- NbPd₂, (110)-cut slab, about 9 Å thick: DFT (PBEsol) lattice constant a 4.724 angstrom, lattice constant b 8.376 angstrom, mean nearest-neighbor separation 2.663 angstrom, separation of the outermost nuclei along the surface normal 6.980 angstrom
- Cd₅ZnS₃Te₃ [Cm], Hg incorporated on the Cd sublattice (site 2 of 5), 1 in 15: DFT-LDA ΔE_sub 0.72 eV